Relaxed structures from a DFT study of Ir(CH2CHCH) adsorbed on Ir(100)

They can include metastable forms and reference structures, such as a clean host or a free molecule. Learned potentials proposed many of the starting structures, and made any amorphous part.

A slab (C3H4Ir81), relaxed in rev-vdW-DF2 with the first 48 atoms held:
88
Lattice="10.9144 0 0 0 10.9144 0 0 0 25" pbc="T T F"
Ir 0 0 6
Ir 2.729 0 6
Ir 5.457 0 6
Ir 8.186 0 6
Ir 0 2.729 6
Ir 2.729 2.729 6
Ir 5.457 2.729 6
Ir 8.186 2.729 6
Ir 0 5.457 6
Ir 2.729 5.457 6
Ir 5.457 5.457 6
Ir 8.186 5.457 6
Ir 0 8.186 6
Ir 2.729 8.186 6
Ir 5.457 8.186 6
Ir 8.186 8.186 6
Ir 1.364 1.364 7.929
Ir 4.093 1.364 7.929
Ir 6.822 1.364 7.929
Ir 9.55 1.364 7.929
Ir 1.364 4.093 7.929
Ir 4.093 4.093 7.929
Ir 6.822 4.093 7.929
Ir 9.55 4.093 7.929
Ir 1.364 6.822 7.929
Ir 4.093 6.822 7.929
Ir 6.822 6.822 7.929
Ir 9.55 6.822 7.929
Ir 1.364 9.55 7.929
Ir 4.093 9.55 7.929
Ir 6.822 9.55 7.929
Ir 9.55 9.55 7.929
Ir 0 0 9.859
Ir 2.729 0 9.859
Ir 5.457 0 9.859
Ir 8.186 0 9.859
Ir 0 2.729 9.859
Ir 2.729 2.729 9.859
Ir 5.457 2.729 9.859
Ir 8.186 2.729 9.859
Ir 0 5.457 9.859
Ir 2.729 5.457 9.859
Ir 5.457 5.457 9.859
Ir 8.186 5.457 9.859
Ir 0 8.186 9.859
Ir 2.729 8.186 9.859
Ir 5.457 8.186 9.859
Ir 8.186 8.186 9.859
Ir 1.369 1.362 11.811
Ir 4.101 1.364 11.812
Ir 6.828 1.367 11.809
Ir 9.548 1.362 11.807
Ir 1.355 4.089 11.797
Ir 4.106 4.087 11.807
Ir 6.824 4.099 11.814
Ir 9.543 4.095 11.804
Ir 1.36 6.821 11.822
Ir 4.098 6.816 11.819
Ir 6.822 6.834 11.838
Ir 9.557 6.832 11.832
Ir 4.096 9.549 11.812
Ir 6.819 9.548 11.839
Ir 9.553 9.547 11.832
Ir 1.363 9.551 11.833
Ir 8.189 0.013 13.641
Ir 10.91 0.027 13.633
Ir 2.725 2.738 13.624
Ir 5.466 2.724 13.634
Ir 8.192 2.733 13.634
Ir 10.91 2.73 13.63
Ir 2.725 5.407 13.618
Ir 10.903 5.43 13.632
Ir 5.461 5.455 13.638
Ir 8.191 5.455 13.64
Ir 5.466 0.015 13.712
Ir 2.73 0.072 13.669
Ir 2.708 8.065 13.733
Ir 5.444 8.19 13.704
Ir 8.203 8.189 13.657
Ir 0.026 8.2 13.755
C 1.373 8.095 15.348
Ir 3.986 9.546 15.378
H 1.322 7.133 15.883
C 1.94 9.192 16.173
H 1.41 10.152 16.157
C 2.959 8.996 17.16
H 3.264 7.975 17.424
H 3.071 9.732 17.962

A slab (C3H4Ir81), relaxed in rev-vdW-DF2 with the first 48 atoms held:
88
Lattice="10.9144 0 0 0 10.9144 0 0 0 25" pbc="T T F"
Ir 0 0 6
Ir 2.729 0 6
Ir 5.457 0 6
Ir 8.186 0 6
Ir 0 2.729 6
Ir 2.729 2.729 6
Ir 5.457 2.729 6
Ir 8.186 2.729 6
Ir 0 5.457 6
Ir 2.729 5.457 6
Ir 5.457 5.457 6
Ir 8.186 5.457 6
Ir 0 8.186 6
Ir 2.729 8.186 6
Ir 5.457 8.186 6
Ir 8.186 8.186 6
Ir 1.364 1.364 7.929
Ir 4.093 1.364 7.929
Ir 6.822 1.364 7.929
Ir 9.55 1.364 7.929
Ir 1.364 4.093 7.929
Ir 4.093 4.093 7.929
Ir 6.822 4.093 7.929
Ir 9.55 4.093 7.929
Ir 1.364 6.822 7.929
Ir 4.093 6.822 7.929
Ir 6.822 6.822 7.929
Ir 9.55 6.822 7.929
Ir 1.364 9.55 7.929
Ir 4.093 9.55 7.929
Ir 6.822 9.55 7.929
Ir 9.55 9.55 7.929
Ir 0 0 9.859
Ir 2.729 0 9.859
Ir 5.457 0 9.859
Ir 8.186 0 9.859
Ir 0 2.729 9.859
Ir 2.729 2.729 9.859
Ir 5.457 2.729 9.859
Ir 8.186 2.729 9.859
Ir 0 5.457 9.859
Ir 2.729 5.457 9.859
Ir 5.457 5.457 9.859
Ir 8.186 5.457 9.859
Ir 0 8.186 9.859
Ir 2.729 8.186 9.859
Ir 5.457 8.186 9.859
Ir 8.186 8.186 9.859
Ir 1.36 1.362 11.824
Ir 4.085 1.359 11.831
Ir 6.812 1.367 11.812
Ir 9.539 1.377 11.807
Ir 1.365 4.094 11.835
Ir 4.085 4.091 11.834
Ir 6.818 4.092 11.814
Ir 9.552 4.099 11.829
Ir 1.359 6.821 11.815
Ir 4.09 6.817 11.818
Ir 6.827 6.815 11.802
Ir 9.557 6.823 11.834
Ir 1.37 9.551 11.815
Ir 4.102 9.565 11.823
Ir 6.822 9.56 11.808
Ir 9.543 9.558 11.813
Ir 5.459 0.004 13.642
Ir 8.179 0.008 13.635
Ir 5.456 2.729 13.644
Ir 8.178 2.731 13.638
Ir 10.903 2.72 13.641
Ir 5.475 5.451 13.643
Ir 8.171 5.455 13.643
Ir 5.492 8.178 13.625
Ir 8.172 8.189 13.632
Ir 2.713 0.012 13.721
Ir 10.877 0.015 13.679
Ir 2.724 2.71 13.651
Ir 0.002 5.477 13.694
Ir 2.71 5.463 13.701
Ir 2.828 8.125 13.695
Ir 10.864 8.223 13.664
Ir 1.426 9.449 15.38
C 0.584 5.794 15.729
C 2.009 6.223 15.709
C 2.405 7.651 15.671
H 10.802 6.534 16.147
H 0.458 4.813 16.207
H 2.675 5.614 16.341
H 3.274 7.874 16.32

A slab (C3H4Ir81), relaxed in rev-vdW-DF2 with the first 48 atoms held:
88
Lattice="10.9144 0 0 0 10.9144 0 0 0 25" pbc="T T F"
Ir 0 0 6
Ir 2.729 0 6
Ir 5.457 0 6
Ir 8.186 0 6
Ir 0 2.729 6
Ir 2.729 2.729 6
Ir 5.457 2.729 6
Ir 8.186 2.729 6
Ir 0 5.457 6
Ir 2.729 5.457 6
Ir 5.457 5.457 6
Ir 8.186 5.457 6
Ir 0 8.186 6
Ir 2.729 8.186 6
Ir 5.457 8.186 6
Ir 8.186 8.186 6
Ir 1.364 1.364 7.929
Ir 4.093 1.364 7.929
Ir 6.822 1.364 7.929
Ir 9.55 1.364 7.929
Ir 1.364 4.093 7.929
Ir 4.093 4.093 7.929
Ir 6.822 4.093 7.929
Ir 9.55 4.093 7.929
Ir 1.364 6.822 7.929
Ir 4.093 6.822 7.929
Ir 6.822 6.822 7.929
Ir 9.55 6.822 7.929
Ir 1.364 9.55 7.929
Ir 4.093 9.55 7.929
Ir 6.822 9.55 7.929
Ir 9.55 9.55 7.929
Ir 0 0 9.859
Ir 2.729 0 9.859
Ir 5.457 0 9.859
Ir 8.186 0 9.859
Ir 0 2.729 9.859
Ir 2.729 2.729 9.859
Ir 5.457 2.729 9.859
Ir 8.186 2.729 9.859
Ir 0 5.457 9.859
Ir 2.729 5.457 9.859
Ir 5.457 5.457 9.859
Ir 8.186 5.457 9.859
Ir 0 8.186 9.859
Ir 2.729 8.186 9.859
Ir 5.457 8.186 9.859
Ir 8.186 8.186 9.859
Ir 1.38 1.382 11.803
Ir 4.095 1.368 11.812
Ir 6.83 1.358 11.825
Ir 9.558 1.362 11.823
Ir 1.365 4.098 11.812
Ir 4.092 4.093 11.81
Ir 6.819 4.09 11.81
Ir 9.552 4.092 11.819
Ir 1.355 6.83 11.825
Ir 4.088 6.817 11.806
Ir 6.829 6.828 11.835
Ir 9.555 6.821 11.836
Ir 9.532 9.539 11.833
Ir 1.361 9.559 11.822
Ir 4.09 9.556 11.817
Ir 6.816 9.554 11.832
Ir 2.728 0.01 13.636
Ir 5.452 0.012 13.637
Ir 0.01 2.73 13.636
Ir 2.733 2.735 13.636
Ir 5.454 2.731 13.639
Ir 8.184 2.736 13.637
Ir 5.447 5.447 13.637
Ir 8.181 5.428 13.637
Ir 0.01 5.451 13.638
Ir 2.73 5.456 13.638
Ir 2.733 8.184 13.633
Ir 5.413 8.181 13.628
Ir 0.004 0.011 13.684
Ir 8.182 0.033 13.689
Ir 0.044 8.177 13.687
Ir 8.096 8.119 13.764
Ir 9.65 9.57 15.43
C 7.923 8.408 15.764
H 7.063 8.955 16.171
H 9.499 6.986 16.444
C 8.98 7.93 16.629
C 9.511 8.936 17.494
H 10.451 8.748 18.018
H 8.844 9.663 17.97

A slab (C3H4Ir81), relaxed in rev-vdW-DF2 with the first 48 atoms held:
88
Lattice="10.9144 0 0 0 10.9144 0 0 0 25" pbc="T T F"
Ir 0 0 6
Ir 2.729 0 6
Ir 5.457 0 6
Ir 8.186 0 6
Ir 0 2.729 6
Ir 2.729 2.729 6
Ir 5.457 2.729 6
Ir 8.186 2.729 6
Ir 0 5.457 6
Ir 2.729 5.457 6
Ir 5.457 5.457 6
Ir 8.186 5.457 6
Ir 0 8.186 6
Ir 2.729 8.186 6
Ir 5.457 8.186 6
Ir 8.186 8.186 6
Ir 1.364 1.364 7.929
Ir 4.093 1.364 7.929
Ir 6.822 1.364 7.929
Ir 9.55 1.364 7.929
Ir 1.364 4.093 7.929
Ir 4.093 4.093 7.929
Ir 6.822 4.093 7.929
Ir 9.55 4.093 7.929
Ir 1.364 6.822 7.929
Ir 4.093 6.822 7.929
Ir 6.822 6.822 7.929
Ir 9.55 6.822 7.929
Ir 1.364 9.55 7.929
Ir 4.093 9.55 7.929
Ir 6.822 9.55 7.929
Ir 9.55 9.55 7.929
Ir 0 0 9.859
Ir 2.729 0 9.859
Ir 5.457 0 9.859
Ir 8.186 0 9.859
Ir 0 2.729 9.859
Ir 2.729 2.729 9.859
Ir 5.457 2.729 9.859
Ir 8.186 2.729 9.859
Ir 0 5.457 9.859
Ir 2.729 5.457 9.859
Ir 5.457 5.457 9.859
Ir 8.186 5.457 9.859
Ir 0 8.186 9.859
Ir 2.729 8.186 9.859
Ir 5.457 8.186 9.859
Ir 8.186 8.186 9.859
Ir 1.369 1.361 11.809
Ir 4.094 1.353 11.805
Ir 6.818 1.362 11.802
Ir 9.549 1.367 11.802
Ir 1.375 4.09 11.811
Ir 4.105 4.079 11.785
Ir 6.827 4.09 11.799
Ir 9.565 4.105 11.824
Ir 1.364 6.819 11.826
Ir 4.093 6.821 11.824
Ir 6.823 6.826 11.824
Ir 1.355 9.534 11.835
Ir 4.081 9.541 11.825
Ir 9.547 9.545 11.828
Ir 6.816 9.557 11.809
Ir 9.55 6.821 11.851
Ir 2.731 0.002 13.637
Ir 5.454 0.005 13.635
Ir 8.169 0.03 13.634
Ir 10.909 0.039 13.624
Ir 0.004 2.733 13.631
Ir 2.744 2.719 13.628
Ir 5.464 2.722 13.627
Ir 8.185 2.723 13.629
Ir 5.458 5.438 13.629
Ir 8.167 5.42 13.627
Ir 5.45 8.187 13.64
Ir 0.049 5.426 13.716
Ir 2.788 5.383 13.694
Ir 2.741 8.182 13.704
Ir 8.12 8.208 13.719
Ir 10.838 8.276 13.855
Ir 1.394 6.879 15.359
C 9.22 7.886 15.359
H 9.121 6.863 15.759
C 10.264 8.634 15.988
H 10.219 9.729 16.058
C 0.324 7.89 16.837
H 0.985 8.533 17.438
H 10.772 7.102 17.456

A slab (C3H4Ir81), relaxed in rev-vdW-DF2 with the first 48 atoms held:
88
Lattice="10.9144 0 0 0 10.9144 0 0 0 25" pbc="T T F"
Ir 0 0 6
Ir 2.729 0 6
Ir 5.457 0 6
Ir 8.186 0 6
Ir 0 2.729 6
Ir 2.729 2.729 6
Ir 5.457 2.729 6
Ir 8.186 2.729 6
Ir 0 5.457 6
Ir 2.729 5.457 6
Ir 5.457 5.457 6
Ir 8.186 5.457 6
Ir 0 8.186 6
Ir 2.729 8.186 6
Ir 5.457 8.186 6
Ir 8.186 8.186 6
Ir 1.364 1.364 7.929
Ir 4.093 1.364 7.929
Ir 6.822 1.364 7.929
Ir 9.55 1.364 7.929
Ir 1.364 4.093 7.929
Ir 4.093 4.093 7.929
Ir 6.822 4.093 7.929
Ir 9.55 4.093 7.929
Ir 1.364 6.822 7.929
Ir 4.093 6.822 7.929
Ir 6.822 6.822 7.929
Ir 9.55 6.822 7.929
Ir 1.364 9.55 7.929
Ir 4.093 9.55 7.929
Ir 6.822 9.55 7.929
Ir 9.55 9.55 7.929
Ir 0 0 9.859
Ir 2.729 0 9.859
Ir 5.457 0 9.859
Ir 8.186 0 9.859
Ir 0 2.729 9.859
Ir 2.729 2.729 9.859
Ir 5.457 2.729 9.859
Ir 8.186 2.729 9.859
Ir 0 5.457 9.859
Ir 2.729 5.457 9.859
Ir 5.457 5.457 9.859
Ir 8.186 5.457 9.859
Ir 0 8.186 9.859
Ir 2.729 8.186 9.859
Ir 5.457 8.186 9.859
Ir 8.186 8.186 9.859
Ir 1.383 1.362 11.829
Ir 4.101 1.366 11.811
Ir 6.823 1.366 11.842
Ir 9.564 1.364 11.843
Ir 1.357 4.09 11.819
Ir 4.096 4.101 11.809
Ir 6.821 4.093 11.82
Ir 9.546 4.093 11.819
Ir 1.345 6.821 11.806
Ir 4.106 6.82 11.809
Ir 6.827 6.82 11.818
Ir 9.552 6.826 11.822
Ir 4.1 9.533 11.796
Ir 6.828 9.548 11.818
Ir 1.357 9.551 11.819
Ir 9.557 9.56 11.83
Ir 8.186 2.735 13.646
Ir 2.724 5.488 13.62
Ir 5.464 5.455 13.638
Ir 8.188 5.457 13.641
Ir 10.907 5.455 13.644
Ir 2.728 8.157 13.616
Ir 5.466 8.188 13.637
Ir 8.19 8.188 13.642
Ir 10.91 8.191 13.648
Ir 2.765 10.775 13.649
Ir 8.188 10.91 13.65
Ir 5.453 0.003 13.687
Ir 0.03 2.719 13.71
Ir 5.452 2.718 13.707
Ir 2.757 2.877 13.674
Ir 0.057 0.021 13.753
C 0.417 1.4 15.303
Ir 3.715 1.31 15.365
H 10.441 1.396 15.964
C 1.623 1.654 16.155
H 1.621 2.682 16.547
H 2.177 10.565 16.837
C 2.394 0.722 16.919
H 2.787 1.051 17.889
